Calculated properties

quartz (SiO₂) (space group P3₂21, #154), (Oᵢ–As_Si) defect complex, in its lowest form at each charge by DD-r2SCAN (remark: not checked against measurements) -> charge-state -1 relaxation volume, Fermi level pinned to the valence band edge 31.7 Å3, V_rel (q = -1, EF = CBM) 11.0 Å3, ∂E^f/∂ε_biax, (001) plane, tensile ε > 0, q = -1, EF = VBM -196 meV/%, lowest slope of formation energy vs. tensile strain among defect orientations, uniaxial stress along [100], charge -1, Fermi level at the valence band maximum -110 meV/%, formation energy change per unit tensile strain under [100] uniaxial stress, highest value over orientations, q = -1, EF at the valence band maximum -65 meV/%
rutile SnO₂, (V_O–Al_Sn) defect complex, in its lowest form at each charge by DD-r2SCAN (remark: not checked against measurements) -> charge-state +2 relaxation volume, Fermi level pinned to the valence band edge -4.7 Å3, V_rel (q = +2, EF = CBM) 12.5 Å3
c-In₂O₃, Co_In defect, in its lowest form at each charge by r2SCAN (remark: not checked against measurements) -> charge-state -1 relaxation volume, Fermi level pinned to the valence band edge -4.1 Å3, V_rel (q = -1, EF = CBM) -9.5 Å3
α-MoSi₂, Ge_Mo defect by RPBE (remark: not checked against measurements) -> defect relaxation volume 9.3 Å3, formation energy sensitivity to equibiaxial tensile strain in the (001) plane, ∂E_form/∂ε -229 meV/%, ∂E_form/∂ε for [100] uniaxial loading with free lateral relaxation, tensile strain positive -86 meV/%
anatase TiO2 (space group I41/amd), interstitial H, in the lowest form on its migration path by r2SCAN (remark: a rival form or path lies close; not checked against measurements) -> charge-state +1 relaxation volume, Fermi level pinned to the valence band edge 2.9 Å3, V_rel (q = +1, EF = CBM) 2.3 Å3
beta-Ga2O3 (space group C2/m), interstitial Pt, in the lowest form on its migration path by r2SCAN (remark: not checked against measurements) -> defect relaxation volume for q = 0 19.1 Å3
HfZrO4 (space group Pc), Mg on Hf's site, an ordered alloy, in its lowest form at each charge by DD-r2SCAN (remark: not checked against measurements) -> charge-state -2 relaxation volume, Fermi level pinned to the valence band edge 2.4 Å3, V_rel (q = -2, EF = CBM) -1.9 Å3, ∂E^f/∂ε_biax, (001) plane, tensile ε > 0, q = -2, EF = VBM -16 meV/%, dE^f/dε under [100] uniaxial tension, charge state -2, EF = EV 37 meV/%
diamond cubic Si (space group Fd3̄m, #227), (Cᵢ–B_Si) defect complex, in its lowest form at each charge by DD-r2SCAN -> charge-state +1 relaxation volume, Fermi level pinned to the valence band edge -3.6 Å3, V_rel (q = +1, EF = CBM) -6.3 Å3, ∂E^f/∂ε_biax, (001) plane, tensile ε > 0, q = +1, EF = VBM 28 meV/%, lowest slope of formation energy vs. tensile strain among defect orientations, uniaxial stress along [110], charge +1, Fermi level at the valence band maximum -45 meV/%, formation energy change per unit tensile strain under [110] uniaxial stress, highest value over orientations, q = +1, EF at the valence band maximum 72 meV/%
wurtzite GaN (space group P63mc), interstitial Mo, in its lowest form at each charge by DD-r2SCAN (remark: not checked against measurements) -> charge-state +2 relaxation volume, Fermi level pinned to the valence band edge 17.7 Å3, V_rel (q = +2, EF = CBM) 29.7 Å3, ∂E^f/∂ε_biax, (001) plane, tensile ε > 0, q = +2, EF = VBM -448 meV/%, lowest slope of formation energy vs. tensile strain among defect orientations, uniaxial stress along [100], charge +2, Fermi level at the valence band maximum -195 meV/%, formation energy change per unit tensile strain under [100] uniaxial stress, highest value over orientations, q = +2, EF at the valence band maximum -128 meV/%
bixbyite Sc₂O₃, V_O defect, in its lowest form at each charge by HSE06 (remark: not checked against measurements) -> defect relaxation volume for q = 0 0.1 Å3, minimum dE_f/dε over defect orientations for biaxial tensile strain in the (001) plane, charge state 0 -8 meV/%, maximum dE_f/dε over defect orientations for biaxial tensile strain in the (001) plane, charge state 0 8 meV/%, strain derivative of the defect formation energy for uniaxial stress along [110] (tensile strain positive), charge state 0, minimum over defect orientations -9 meV/%, strain derivative of the defect formation energy for uniaxial stress along [110] (tensile strain positive), charge state 0, maximum over defect orientations 4 meV/%
C (space group Fd3̄m, #227), (V_C–B_C) defect complex, in its lowest form at each charge by DD-r2SCAN -> charge-state -1 relaxation volume, Fermi level pinned to the valence band edge 1.2 Å3, V_rel (q = -1, EF = CBM) 0.4 Å3, ∂E^f/∂ε_biax, (001) plane, tensile ε > 0, q = -1, EF = VBM -65 meV/%, lowest slope of formation energy vs. tensile strain among defect orientations, uniaxial stress along [110], charge -1, Fermi level at the valence band maximum -92 meV/%, formation energy change per unit tensile strain under [110] uniaxial stress, highest value over orientations, q = -1, EF at the valence band maximum 28 meV/%
monoclinic ZrO₂ (space group P2₁/c, #14), (C_O–C_O) defect complex, in its lowest form at each charge by r2SCAN (remark: not checked against measurements) -> defect relaxation volume for q = 0 9.2 Å3, biaxial strain coefficient of the formation energy, (001) plane, tensile strain positive, charge state q = 0 -51 meV/%, ∂E_form/∂ε for [100] uniaxial loading with free lateral relaxation, tensile strain positive, charge 0 8 meV/%
Nb (space group Im3̄m, #229), vanadium on a lattice site by r2SCAN (remark: it's magnetic in only some functionals) -> ΔV_rel, 216-site supercell -3.5 Å3, distance from the point-defect atom to the closest niobium atom 2.83 Å, Bader charge of the V defect atom 0.24 e, local magnetic moment of the V defect atom, positive when parallel to the cell's total moment 1.52 μ_B
CoSi (space group P2₁3, #198), Rh_Si defect by r2SCAN (remark: it's magnetic in only some functionals) -> ΔV_rel, 216-site supercell 7.5 Å3, distance from the point-defect atom to the closest cobalt atom 2.49 Å, Bader charge of the Rh defect atom -0.56 e, local magnetic moment of the Rh defect atom, positive when parallel to the cell's total moment 0.20 μ_B
B2 RuAl, Re_Ru defect by r2SCAN (remark: not checked against measurements) -> defect relaxation volume 2.1 Å3, formation energy sensitivity to equibiaxial tensile strain in the (001) plane, ∂E_form/∂ε -32 meV/%, ∂E_form/∂ε for [100] uniaxial loading with free lateral relaxation, tensile strain positive -11 meV/%
zinc-blende InP (space group F4̄3m, #216), (Hᵢ–B_In) defect complex, in its lowest form at each charge by DD-r2SCAN -> charge-state +1 relaxation volume, Fermi level pinned to the valence band edge -15.7 Å3, V_rel (q = +1, EF = CBM) -1.7 Å3, ∂E^f/∂ε_biax, (001) plane, tensile ε > 0, q = +1, EF = VBM 63 meV/%, lowest slope of formation energy vs. tensile strain among defect orientations, uniaxial stress along [110], charge +1, Fermi level at the valence band maximum -5 meV/%, formation energy change per unit tensile strain under [110] uniaxial stress, highest value over orientations, q = +1, EF at the valence band maximum 67 meV/%
β-SiC, (N_C–B_C) defect complex, in its lowest form at each charge by r2SCAN (remark: not checked against measurements) -> defect relaxation volume for q = 0 2.3 Å3, minimum dE_f/dε over defect orientations for biaxial tensile strain in the (001) plane, charge state 0 -48 meV/%, maximum dE_f/dε over defect orientations for biaxial tensile strain in the (001) plane, charge state 0 -38 meV/%, strain derivative of the defect formation energy for uniaxial stress along [110] (tensile strain positive), charge state 0, minimum over defect orientations -26 meV/%, strain derivative of the defect formation energy for uniaxial stress along [110] (tensile strain positive), charge state 0, maximum over defect orientations -19 meV/%
B31 NiSi, (V_Ni–Cr_Ni) defect complex, in the lowest form on its migration path by RPBE (remark: a rival form or path lies close; not checked against measurements) -> defect relaxation volume -1.6 Å3
Ta2N (space group P-31m), F migration by the interstitial mechanism, at the highest saddle for diffusion in three dimensions, F next to 4 Ta and 3 N by r2SCAN (remark: rough, from a coarse k-mesh) -> defect relaxation volume 9.9 Å3
CuAl2 (space group I4/mcm), interstitial I, another low site, I takes a site of Al and pushes that atom out, I next to 4 Cu and 12 Al, host Al displaced off the lattice sites, 0.18 Å from the nearest ideal Al site by r2SCAN (remark: rough, from a coarse k-mesh) -> defect relaxation volume 42.6 Å3
monoclinic HfO2 (space group P21/c), F on O's site, in its lowest form at each charge by DD-r2SCAN (remark: not checked against measurements) -> charge-state -1 relaxation volume, Fermi level pinned to the valence band edge 5.8 Å3, V_rel (q = -1, EF = CBM) 4.6 Å3, ∂E^f/∂ε_biax, (001) plane, tensile ε > 0, q = -1, EF = VBM -99 meV/%, dE^f/dε under [100] uniaxial tension, charge state -1, EF = EV -103 meV/%
L12 Al3Sc (space group Pm-3m), Si on Sc's site by PBEsol (remark: not checked against measurements) -> defect relaxation volume -0.8 Å3, formation energy sensitivity to equibiaxial tensile strain in the (001) plane, ∂E_form/∂ε 7 meV/%, ∂E_form/∂ε for [100] uniaxial loading with free lateral relaxation, tensile strain positive 3 meV/%
β-Si₃N₄ (space group P6₃/m, #176), (V_N–C_Si) defect complex, in its lowest form at each charge by DD-r2SCAN (remark: not checked against measurements) -> charge-state +1 relaxation volume, Fermi level pinned to the valence band edge -10.1 Å3, V_rel (q = +1, EF = CBM) -7.9 Å3, ∂E^f/∂ε_biax, (001) plane, tensile ε > 0, q = +1, EF = VBM 158 meV/%, lowest slope of formation energy vs. tensile strain among defect orientations, uniaxial stress along [100], charge +1, Fermi level at the valence band maximum -48 meV/%, formation energy change per unit tensile strain under [100] uniaxial stress, highest value over orientations, q = +1, EF at the valence band maximum 192 meV/%
Ir (space group Fm3̄m, #225), Ti_Ir defect by r2SCAN -> ΔV_rel, 216-site supercell 0.4 Å3, distance from the point-defect atom to the closest iridium atom 2.70 Å, Bader charge of the Ti defect atom 1.62 e